We ran MACE-MPA-0 (machine-learned potential) on Sr4GeSeTe4 (R3m) and found that its lowest zone-centre optic mode frequency (negative when imaginary) is -51.42 cm⁻¹.